We ran scalar-relativistic Hartree-Fock on the sulfur–bromine neutral-atom pair in isolation (lowest electronic state found, classical scattering, repulsive part of the potential, vs. center-of-mass energy) (remark: not checked against measurements) and found that its momentum-transfer cross section at 100 eV is 3.88 Å², its momentum-transfer cross section at 300 eV is 2.24 Å², its momentum-transfer cross section at 1000 eV is 1.08 Å² and its momentum-transfer cross section at 3000 eV is 0.513 Å². We ran scalar-relativistic ωB97M-V on a system of two uncharged Hf atoms in free space (lowest electronic state found, classical scattering, repulsive part of the potential, vs. center-of-mass energy) (remark: not checked against measurements) and found that its momentum-transfer cross section at 100 eV is 5.07 Å², its momentum-transfer cross section at 300 eV is 3.40 Å², its momentum-transfer cross section at 1000 eV is 2.07 Å² and its momentum-transfer cross section at 3000 eV is 1.23 Å². We ran scalar-relativistic PBE0 on the chromium–selenium neutral-atom pair in isolation (lowest electronic state found, classical scattering, repulsive part of the potential, vs. center-of-mass energy) (remark: not checked against measurements) and found that its momentum-transfer cross section at 100 eV is 3.82 Å², its momentum-transfer cross section at 300 eV is 2.35 Å², its momentum-transfer cross section at 1000 eV is 1.21 Å² and its momentum-transfer cross section at 3000 eV is 0.600 Å². When an isolated pair of neutral Ag and Ir atoms (lowest electronic state found, classical scattering by the repulsive part of the potential, by centre-of-mass energy) is calculated with scalar-relativistic r2SCAN (remark: not checked against measurements), the momentum-transfer cross section at 100 eV is 5.29 Å², the momentum-transfer cross section at 300 eV is 3.48 Å², the momentum-transfer cross section at 1000 eV is 2.05 Å² and the momentum-transfer cross section at 3000 eV is 1.17 Å². When the ruthenium–platinum neutral-atom pair in isolation (lowest electronic state found, classical scattering, repulsive part of the potential, vs. center-of-mass energy) is calculated with scalar-relativistic r2SCAN (remark: not checked against measurements), the momentum-transfer cross section at 100 eV is 4.97 Å², the momentum-transfer cross section at 300 eV is 3.36 Å², the momentum-transfer cross section at 1000 eV is 2.02 Å² and the momentum-transfer cross section at 3000 eV is 1.14 Å². We ran scalar-relativistic CCSD(T) on the carbon–osmium neutral-atom pair in isolation (lowest electronic state found, classical scattering, repulsive part of the potential, vs. center-of-mass energy) (remark: not checked against measurements; less sure, as one determinant describes the pair poorly) and found that its momentum-transfer cross section at 300 eV is 1.59 Å², its momentum-transfer cross section at 1000 eV is 0.800 Å² and its momentum-transfer cross section at 3000 eV is 0.376 Å². We ran scalar-relativistic ωB97M-V on the copper–xenon neutral-atom pair in isolation (lowest electronic state found, classical scattering, repulsive part of the potential, vs. center-of-mass energy) (remark: not checked against measurements) and found that its momentum-transfer cross section at 100 eV is 4.43 Å², its momentum-transfer cross section at 300 eV is 2.84 Å², its momentum-transfer cross section at 1000 eV is 1.59 Å² and its momentum-transfer cross section at 3000 eV is 0.839 Å². When an isolated pair of neutral N and Ni atoms (lowest electronic state found, classical scattering by the repulsive part of the potential, by centre-of-mass energy) is calculated with scalar-relativistic LDA (remark: not checked against measurements), the momentum-transfer cross section at 100 eV is 1.86 Å², the momentum-transfer cross section at 300 eV is 1.10 Å², the momentum-transfer cross section at 1000 eV is 0.555 Å² and the momentum-transfer cross section at 3000 eV is 0.236 Å². We ran scalar-relativistic LDA on the titanium–rubidium neutral-atom pair in isolation (lowest electronic state found, classical scattering, repulsive part of the potential, vs. center-of-mass energy) (remark: not checked against measurements) and found that its momentum-transfer cross section at 100 eV is 4.15 Å², its momentum-transfer cross section at 300 eV is 2.49 Å², its momentum-transfer cross section at 1000 eV is 1.27 Å² and its momentum-transfer cross section at 3000 eV is 0.614 Å². When an isolated pair of neutral V and Zn atoms (lowest electronic state found, classical scattering by the repulsive part of the potential, by centre-of-mass energy) is calculated with scalar-relativistic PBE0 (remark: not checked against measurements), the momentum-transfer cross section at 100 eV is 3.45 Å², the momentum-transfer cross section at 300 eV is 2.05 Å², the momentum-transfer cross section at 1000 eV is 1.06 Å² and the momentum-transfer cross section at 3000 eV is 0.553 Å². When an isolated pair of neutral C and Cr atoms (lowest electronic state found, classical scattering by the repulsive part of the potential, by centre-of-mass energy) is calculated with scalar-relativistic LDA (remark: not checked against measurements), the momentum-transfer cross section at 100 eV is 1.80 Å², the momentum-transfer cross section at 300 eV is 1.06 Å², the momentum-transfer cross section at 1000 eV is 0.480 Å² and the momentum-transfer cross section at 3000 eV is 0.194 Å². We ran scalar-relativistic MP2 on an isolated pair of neutral Si and Sn atoms (lowest electronic state found, classical scattering by the repulsive part of the potential, by centre-of-mass energy) (remark: not checked against measurements) and found that its momentum-transfer cross section at 100 eV is 3.85 Å², its momentum-transfer cross section at 300 eV is 2.35 Å² and its momentum-transfer cross section at 1000 eV is 1.23 Å². When the titanium–nickel neutral-atom pair in isolation (lowest electronic state found, classical scattering, repulsive part of the potential, vs. center-of-mass energy) is calculated with scalar-relativistic ωB97M-V (remark: not checked against measurements), the momentum-transfer cross section at 100 eV is 2.99 Å², the momentum-transfer cross section at 300 eV is 1.85 Å², the momentum-transfer cross section at 1000 eV is 1.01 Å² and the momentum-transfer cross section at 3000 eV is 0.520 Å². We ran scalar-relativistic MP2 on an isolated pair of neutral K and Ti atoms (lowest electronic state found, classical scattering by the repulsive part of the potential, by centre-of-mass energy) (remark: not checked against measurements; less sure, as one determinant describes the pair poorly) and found that its momentum-transfer cross section at 100 eV is 3.45 Å², its momentum-transfer cross section at 300 eV is 1.95 Å², its momentum-transfer cross section at 1000 eV is 0.958 Å² and its momentum-transfer cross section at 3000 eV is 0.434 Å². When the germanium–osmium neutral-atom pair in isolation (lowest electronic state found, classical scattering, repulsive part of the potential, vs. center-of-mass energy) is calculated with scalar-relativistic Hartree-Fock (remark: not checked against measurements), the momentum-transfer cross section at 100 eV is 4.70 Å², the momentum-transfer cross section at 300 eV is 3.00 Å², the momentum-transfer cross section at 1000 eV is 1.69 Å² and the momentum-transfer cross section at 3000 eV is 0.952 Å². When an isolated pair of neutral Li and Au atoms (lowest electronic state found, classical scattering by the repulsive part of the potential, by centre-of-mass energy) is calculated with scalar-relativistic r2SCAN (remark: not checked against measurements), the momentum-transfer cross section at 100 eV is 2.21 Å², the momentum-transfer cross section at 300 eV is 1.19 Å², the momentum-transfer cross section at 1000 eV is 0.543 Å² and the momentum-transfer cross section at 3000 eV is 0.230 Å².